MgTiIrAl in F-43m
functional: PET-OMAD-S (machine-learned potential)
formation energy: -0.59 eV atom⁻¹

orthorhombic dicadmium stannate, (100) biaxial strain, ε = +1.2%
functional: DFT-PBEsol
E_strain: 2.518 meV atom⁻¹
⟨σ∥⟩ (tension positive): 2.619 GPa

ordered GeS0.2Te0.8 in C2/m, monoclinic
functional: optPBE-vdW
remark: doubtful
hole effective mass (harmonic mean over directions): 0.034 mₑ

CuGa2LiS2Se2 in C2, monoclinic
functional: DFT (LDA)
hole effective mass (harmonic mean over directions): 0.423 mₑ
mixing enthalpy with respect to I-42m LiCuGa2Se4 and I-42m LiCuGa2S4: 1.090 meV atom⁻¹